First-principles data

Calculations on tetragonal AlIn2Sb3 (1 0 0) (space group I-4m2, no. 119) (film 9.1 angstroms in thickness) with rSCAN (remark: doubtful: it includes the strain energy of another functional's geometry) yield a surface energy of 0.5 J/m².
Calculations on InGaSe2 (space group Pmn21) with GGA-PBEsol (remark: doubtful) yield a mean electronic relative permittivity of 13.84 and a long-wavelength refractive index (mean over directions) of 3.721.
With GGA-PBEsol, we obtain for cubic CuNi3 (1 1 1) (space group Pm-3m, no. 221) (film 8.1 angstroms in thickness) a surface energy of 2.1 J/m².
Calculations on tetragonal Cu3SbSe4 (1 0 0) (space group I-42m, no. 121) (film 5.6 angstroms in thickness) with PET-OMat-S (machine-learned potential) yield a surface energy of 0.5 J/m².